Simulation summary

(201) L10 NiPt surface / r²SCAN / surface formation energy: 2.01 J/m^2
ordered ScGa0.5Al2.5 (#123) / r²SCAN / shear modulus: 77 GPa / elastic modulus (E): 180 GPa
Ge31Si (#115) / r²SCAN / atomic volume: 22.7 Å³/atom
Al2H3F3 (R32) / r²SCAN / high-frequency dielectric constant ε∞ (r2SCAN): 2.63